When O-vacancy defect near the interface of an amorphous HfO2 film on amorphous In2O3 (3.7 Å into the amorphous In2O3 from interface 1, at a site bonded to 3 In) is calculated with DFT-r2SCAN (remark: one site in one model; a metastable level in HSE06; the glass itself may hold the carrier; the same calculation in HSE06 missed its lab check), the trap energy ET − EV for the +1/0 transition, with respect to the a-In2O3 valence band is 0.92 eV.